Calculated properties

| Compound | Symmetry | System | Theory | Remark | Result | measured |
|---|---|---|---|---|---|---|
| ZrRuTe | F-43m | +2.4% uniaxial strain along [111] | PET-OMat-S (machine-learned potential) | - | lowest zone-center optical phonon frequency (negative if imaginary) 163.5 1/cm | - |
| Na₂TiWN₄ | I-4, No. 82 | - | DFT-r2SCAN | doubtful | CBM effective mass 0.85 m₀ | - |
| MgCdSSe | R3m, No. 160 | -1.5% biaxial strain parallel to (0001) | DFT-HSE06 | - | theoretical lowest direct band-gap energy E_dir 2.287 eV; elastic strain energy 3.807 meV per atom; average in-plane stress (tensile positive) -1.483 GPa | - |
| Pt2PdAl | P4/mbm | - | r2SCAN+SOC | - | E_f -0.67 eV/atom | - |
| AuCrS₂ | R-3m, No. 166 | +2% biaxial strain parallel to (10-10) | DFT-PBEsol | - | max. Γ phonon freq. (computed cell) 396.5 1/cm; maximum local spin moment 2.684 Bohr magnetons; elastic strain energy 10.16 meV per atom; average in-plane stress (tensile positive) 4.370 GPa | - |
| Mg2CdZn3O6 | P3m1 | - | DD-RSH-CAM | - | theoretical lowest direct band-gap energy E_dir 4.462 eV | - |
| Al₂SiS | I-42d, No. 122 | - | MS2 | - | CBM effective mass 0.35 m₀ | - |
| InSbO₄ (indium antimonate) | I-4, No. 82 | - | DFT-HSE06 | - | theoretical VBM–CBM gap 4.06 eV | - |
| Li₂AlGaI₈ | C2, No. 5 | - | HSEsol | - | theoretical VBM–CBM gap 3.74 eV | - |
| HfZr₂ | P-6m2, No. 187 | - | DFT-HSE06 | - | density of states N(E) averaged over approximately EF ± 0.2 eV 0.656 states/eV per atom; average Fermi velocity 3.174 10⁵ m/s | - |
| 2H-SiC | P63mc | -0.75% biaxial strain in the (11-20) plane | DD-r2SCANH | - | theoretical VBM–CBM gap 3.46 eV | unstrained SiC (2H, P63mc): band gap 3.33 eV (indirect, exciton gap) |
| Au₂CdSiTe₄ | I-4, No. 82 | - | DFT-r2SCAN | doubtful: the gap is so narrow that the bands may be crossed or inverted | theoretical VBM–CBM gap 0.08 eV | - |
| CaIn₂O₄ (calcium indate) | Cmcm, No. 63 | - | DFT (LDA) | - | E_f -2.25 eV/atom | - |
| GaAlB2P4 | Amm2 | - | DFT-HSE06 | - | longest P–neighbour distance in the first coordination sphere 2.308 Å | - |
| MgScCu₄ | F-43m, No. 216 | uniaxial ε_[111] = +2%, ε⊥ = 0 | DFT-PBEsol | without LO-TO splitting | highest Γ-point phonon frequency 298 1/cm | - |
| GaAlB₃N₅ | R3m, No. 160 | +1.5% biaxial strain parallel to (0001) | r2SCAN+D4 | - | static dielectric constant κ 10.3 | - |